Simulation summary

rhombohedral RuScAl2O6 (#146) by HSEsol → largest local spin magnetic moment μ_spin 0.641 Bohr magnetons
cubic TlPbBr3 (#221) by PBEsol (remark: doubtful) → average electron effective mass 0.18 mₑ